Calculated properties

the reaction Al(N(CH3)2)F2* → AlF2* + N(CH3)2* on Al-terminated D023-ZrAl3(110)
functional: r2SCAN+rVV10//rev-vdW-DF2
remark: the same calculation in rev-vdW-DF2 missed its lab check
E_a from the adsorbed reactant: 0.93 eV
E_TS − E(gas-phase reactant): -1.99 eV

(CH3)3CNH2* → CH3C(CH2)(CH3)NH2* + H* on Rh(111) already carrying 6.0 × 10¹⁴ Cl adatoms/cm², supercell area of 1.01 nm²
functional: rev-vdW-DF2
remark: this method missed its lab check on clean surfaces' barriers; the barrier may be too high, as the path starts above the reactants' lowest state
E_a from the adsorbed reactant: 0.81 eV
E_TS(covered) − E_TS(clean), both relative to the gas phase: 0.38 eV

the reaction Ru(CH2CHCH2)2(cod)* → Ru(CH2CHCH2)(CH2CCH2)(cod)* + H* on Ru(0001) precovered with 1.9 CH2CHCH2 per nm², 1.59 nm² cell, cod: 1,5-cyclooctadiene
functional: optB88-vdW//rev-vdW-DF2
remark: the same calculation in rev-vdW-DF2 missed its lab check on clean surfaces' barriers
E_a from the adsorbed reactant: 0.83 eV

the reaction Pt(CH2CHCH2)2* → Pt(CH2CHCH2)(CH2CCH2)* + H* on Pt(111)
functional: RPBE//rev-vdW-DF2
E_a from the adsorbed reactant: 0.79 eV
E_TS − E(gas-phase reactant): -0.41 eV

elementary step SiH2Cl2* → SiH2Cl* + Cl* on the Cl-precovered (8.9 per nm²) Si-terminated Mo3Si(110) surface, supercell area of 1.35 nm²
functional: optB88-vdW//rev-vdW-DF2
remark: the same calculation in rev-vdW-DF2 missed its lab check on clean surfaces' barriers; it may split as it lands; the layer rearranges into a higher form than its reference, and a lower one may exist; DFT didn't follow the whole path
E_a from the adsorbed reactant: 3.14 eV

the reaction Al(acac)(CH3)2* → Al(CH3)2* + acac* on Al-terminated Ni2Al3(10-11), acac: acetylacetonate
functional: RPBE//rev-vdW-DF2
remark: DFT didn't follow the whole path
E_a from the adsorbed reactant: 0.88 eV
E_TS − E(gas-phase reactant): 0.01 eV

the reaction CH2CH* → C2H2* + H* on Co/Si-terminated CoSi2(110)
functional: RPBE//rev-vdW-DF2
E_a from the adsorbed reactant: 0.80 eV

elementary step Ir(cyclo[CCH2CH2CHCHCH2CH2CH])(ads) → Ir(ads) + cyclo[CCH2CH2CHCHCH2CH2CH](ads) on Ir(111) at an N precoverage of 3.9 nm⁻², supercell area of 1.03 nm²
functional: rev-vdW-DF2
remark: this method missed its lab check on clean surfaces' barriers; a lower path may have been missed; DFT didn't follow the whole path; the saddle is mainly another motion than the bond's breaking
E_a from the adsorbed reactant: 2.99 eV

reaction NH* → H* + N* on Al/Co-terminated CoAl(110) precovered with 6.6 Al(CH3) per nm², supercell area of 0.91 nm²
functional: optB88-vdW//rev-vdW-DF2
remark: the same calculation in rev-vdW-DF2 missed its lab check on clean surfaces' barriers; an adsorbed state may be short-lived; the barrier may be too high, as the path starts above the reactants' lowest state; the layer rearranges into a higher form than its reference, and a lower one may exist
E_a from the adsorbed reactant: 1.96 eV

reaction MoCp(CO)2(NO)* → Mo(CO)2(NO)* + (Cp)* on Mo(110) precovered with 4.6 NH per nm², supercell area of 1.75 nm²
functional: RPBE//rev-vdW-DF2
remark: an adsorbed state may be short-lived; the barrier may be far too high, as the path may not begin at the reactant's lowest pose; DFT didn't follow the whole path
E_a from the adsorbed reactant: 2.62 eV

reaction Cu(hfac)(vtms)* → Cu(CF3C(O)CC(CF3)O)(vtms)* + H* on Al/Cu-terminated η2-CuAl(001) (axes b < c < a), hfac: hexafluoroacetylacetonate, vtms: vinyltrimethylsilane, SiC5H12
functional: RPBE//rev-vdW-DF2
remark: the barrier may be too low, as DFT didn't follow the whole path; a much lower path may exist; it probably has a faster way to split
E_a from the adsorbed reactant: 1.61 eV
E_TS − E(gas-phase reactant): 0.35 eV

the reaction Hf(NH)Br* → Hf(HBr)N* on Hf/N-terminated HfN(100)
functional: rev-vdW-DF2
remark: this method missed its lab check; the path's real top is probably higher; only an estimate, as no saddle converged
E_a from the adsorbed reactant: 3.40 eV

the reaction SiH3Cl* → SiH2Cl* + H* on Si-terminated NbSi2(10-12) precovered with 6.5 Br per nm², 1.53 nm² cell
functional: RPBE//rev-vdW-DF2
remark: the surface itself rearranges; the layer rearranges into a higher form than its reference, and a lower one may exist; getting through the layer probably has a higher barrier; the reactant is unbound in this method, so this means little
E_a from the adsorbed reactant: 1.37 eV

Al(CH2CHCH2)Cl(a) → AlCl(a) + CH2CHCH2(a) at the Al-terminated NiAl(100) surface
functional: rev-vdW-DF2
remark: this method missed its lab check; the saddle has no imaginary mode on a rigid slab; the barrier may be too low, as DFT didn't follow the whole path
E_a from the adsorbed reactant: 0.21 eV

reaction TaH(NH3)Cp2* → TaHCp2* + NH3* on N-terminated ε-TaN(10-11)
functional: optB88-vdW//rev-vdW-DF2
remark: the same calculation in rev-vdW-DF2 missed its lab check; an adsorbate's ring lies on the surface, and has nearly left its metal; the barrier may be far too high, as the path may not begin at the reactant's lowest pose
E_a from the adsorbed reactant: 0.65 eV

dissociation step *RuCl2(CO)2 → *RuCl2(CO) + *CO on the (110) facet of RuAl terminated by both Al and Ru
functional: optB88-vdW//rev-vdW-DF2
remark: the same calculation in rev-vdW-DF2 missed its lab check; an earlier saddle may be higher
E_a from the adsorbed reactant: 0.26 eV

the reaction MoOI3* → MoOI2* + I* on Si-terminated Mo5Si3(110)
functional: r2SCAN+rVV10//rev-vdW-DF2
remark: the same calculation in rev-vdW-DF2 missed its lab check; the barrier may be too low, as DFT didn't follow the whole path
E_a from the adsorbed reactant: 0.28 eV

reaction AlH3(N(CH3)3)* → AlH3* + N(CH3)3* on Al-terminated Al3Ti(110) precovered with 17.9 Ti per nm², supercell area of 1.4 nm²
functional: optB88-vdW//rev-vdW-DF2
remark: the same calculation in rev-vdW-DF2 missed its lab check on clean surfaces' barriers; the program warned about an electronic state; an adsorbed state may be short-lived; it may split as it lands; the surface itself rearranges; further bonds break past the saddle
E_a from the adsorbed reactant: 0.86 eV

reaction Ni(tmeda)Cl2* → Ni(tmeda)Cl* + Cl* on Ni/Si-terminated NiSi(111) precovered with 2.6 H per nm², 1.54 nm² cell, tmeda: tetramethylethylenediamine
functional: RPBE//rev-vdW-DF2
remark: an adsorbed state may be short-lived; may be bound too weakly, as this method favours another spin
E_a from the adsorbed reactant: 0.17 eV

reaction Si2Cl6* → 2 SiCl3* on Si-terminated PtSi(011) (axes b < a < c) precovered with 15.8 Si per nm², supercell area of 1.58 nm²
functional: r2SCAN+rVV10//rev-vdW-DF2
remark: the same calculation in rev-vdW-DF2 missed its lab check on clean surfaces' barriers; the search may have missed a lower arrangement of the layer; DFT didn't follow the whole path
E_a from the adsorbed reactant: 0.87 eV
E_TS − E(gas-phase reactant): 0.26 eV

reaction Co(acac)3* → Co(CH3C(O)CHC(CH2)O)(acac)2* + H* on Co/Si-terminated CoSi(100) precovered with 5.1 Cl per nm², 1.56 nm² cell, acac: acetylacetonate
functional: rev-vdW-DF2
remark: this method missed its lab check on clean surfaces' barriers
E_a from the adsorbed reactant: 1.75 eV
E_TS − E(gas-phase reactant): 1.06 eV

the reaction CH3CH2CHC* → CH3CHCHC* + H* on Al/Cu-terminated θ-CuAl2(101)
functional: RPBE//rev-vdW-DF2
E_a from the adsorbed reactant: 1.13 eV

reaction cyclo[CH(Si)CHCHCHCH]* → (Cp)* + Si* on Si/Ti-terminated Ti5Si3(0001)
functional: RPBE//rev-vdW-DF2
remark: the program warned about an electronic state
E_a from the adsorbed reactant: 0.03 eV

reaction SiH3Cl* → SiH3* + Cl* on Si-terminated MnP-type RhSi(011) (axes b < a < c) precovered with 12.6 Si per nm², supercell area of 1.58 nm²
functional: RPBE//rev-vdW-DF2
remark: the search may have missed a lower arrangement of the layer; the reactant is unbound in this method, so this means little
E_a from the adsorbed reactant: 0.71 eV